According to derived from diffusion Monte Carlo on cohesion (with LDA's fixed nodes) and from the RPA on formation and cohesion (on r²SCAN's orbitals), monoclinic BaSrSiO4 [P21/m] has a RPA underestimation of the cohesive energy of 0.22 eV/atom.

At the derived from diffusion Monte Carlo on cohesion (with LDA's fixed nodes) and from the RPA on formation and cohesion (on r²SCAN's orbitals) level, tetragonal ordered Sr0.8Ca0.2Cl2 [I4/m] shows a RPA underestimation of the cohesive energy of 0.17 eV/atom.

According to derived from diffusion Monte Carlo on cohesion (with LDA's fixed nodes) and from the RPA on formation and cohesion (on r²SCAN's orbitals), hexagonal Sb2Si3O9 [P63/m] has a RPA underestimation of the cohesive energy of 0.25 eV/atom.

At the derived from diffusion Monte Carlo on cohesion (with LDA's fixed nodes) and from the RPA on formation and cohesion (on r²SCAN's orbitals) level, trigonal Ca2H3I [P-3m1] shows a RPA underestimation of the cohesive energy of 0.17 eV/atom.

At the derived from diffusion Monte Carlo on cohesion (with LDA's fixed nodes) and from the RPA on formation and cohesion (on r²SCAN's orbitals) level, LiSrP [P63/mmc] shows a RPA underestimation of the cohesive energy of 0.14 eV/atom.

According to derived from diffusion Monte Carlo on cohesion (with LDA's fixed nodes) and from the RPA on formation and cohesion (on r²SCAN's orbitals), Sr2AsI [R-3m] has a RPA underestimation of the cohesive energy of 0.21 eV/atom.

According to derived from diffusion Monte Carlo on cohesion (with LDA's fixed nodes) and from the RPA on formation and cohesion (on r²SCAN's orbitals), TeSe2 [C2] has a RPA underestimation of the cohesive energy of 0.09 eV/atom.

At the derived from diffusion Monte Carlo on cohesion (with LDA's fixed nodes) and from the RPA on formation and cohesion (on r²SCAN's orbitals) level, hexagonal Be3N2 [P63/mmc] shows a RPA underestimation of the cohesive energy of 0.14 eV/atom.

At the derived from diffusion Monte Carlo on cohesion (with LDA's fixed nodes) and from the RPA on formation and cohesion (on r²SCAN's orbitals) level, triclinic BaCa2Si3O9 [P-1] shows a RPA underestimation of the cohesive energy of 0.30 eV/atom.

According to derived from diffusion Monte Carlo on cohesion (with LDA's fixed nodes) and from the RPA on formation and cohesion (on r²SCAN's orbitals), Be2PN3 [Cmc21] has a RPA underestimation of the cohesive energy of 0.14 eV/atom.

According to derived from diffusion Monte Carlo on cohesion (with LDA's fixed nodes) and from the RPA on formation and cohesion (on r²SCAN's orbitals), MgAl2O4 spinel [Fd-3m] has a RPA underestimation of the cohesive energy of 0.23 eV/atom.

According to derived from diffusion Monte Carlo on cohesion (with LDA's fixed nodes) and from the RPA on formation and cohesion (on r²SCAN's orbitals), trigonal Sr2Mg(CO3)3 [P31c] has a RPA underestimation of the cohesive energy of 0.28 eV/atom.

According to derived from diffusion Monte Carlo on cohesion (with LDA's fixed nodes) and from the RPA on formation and cohesion (on r²SCAN's orbitals), CaAl2O4 [P21/m] has a RPA underestimation of the cohesive energy of 0.29 eV/atom.

According to derived from diffusion Monte Carlo on cohesion (with LDA's fixed nodes) and from the RPA on formation and cohesion (on r²SCAN's orbitals), triclinic TeSe [P1] has a RPA underestimation of the cohesive energy of 0.19 eV/atom.

At the derived from diffusion Monte Carlo on cohesion (with LDA's fixed nodes) and from the RPA on formation and cohesion (on r²SCAN's orbitals) level, tetragonal Ba4SbAsO [I4mm] shows a RPA underestimation of the cohesive energy of 0.04 eV/atom.

At the derived from diffusion Monte Carlo on cohesion (with LDA's fixed nodes) and from the RPA on formation and cohesion (on r²SCAN's orbitals) level, monoclinic Ba2P2Se6 [P21/c] shows a RPA underestimation of the cohesive energy of 0.16 eV/atom.

According to derived from diffusion Monte Carlo on cohesion (with LDA's fixed nodes) and from the RPA on formation and cohesion (on r²SCAN's orbitals), trigonal Na2BaMg(PO4)2 [P-3] has a RPA underestimation of the cohesive energy of 0.26 eV/atom.

At the derived from diffusion Monte Carlo on cohesion (with LDA's fixed nodes) and from the RPA on formation and cohesion (on r²SCAN's orbitals) level, trigonal SrMg2N2 [P-3m1] shows a RPA underestimation of the cohesive energy of 0.08 eV/atom.

At the derived from diffusion Monte Carlo on cohesion (with LDA's fixed nodes) and from the RPA on formation and cohesion (on r²SCAN's orbitals) level, monoclinic Ba5SrO6 [C2/m] shows a RPA underestimation of the cohesive energy of 0.19 eV/atom.